{"compound": "CuInGa3", "space_group": "P2_1/m", "method": "DFT (r2SCAN)", "C_abs/V of a small sphere in water (400–700 nm) [μm²/μm³]": 5.2, "C_abs/V of a small sphere in water (700–1350 nm) [μm²/μm³]": 1.4}
{"compound": "Ti3Cu3N", "space_group": "Fd-3m", "method": "DFT (r2SCAN)", "bulk modulus B [GPa]": 178}
{"compound": "LiBaSmS3", "space_group": "Pnma", "method": "DFT (r2SCAN)", "average volume per atom [Å3/atom]": 24.6}
{"compound": "C16H12O2", "space_group": "P2_1", "method": "r2SCAN+rVV10", "C46 [GPa]": 0.6}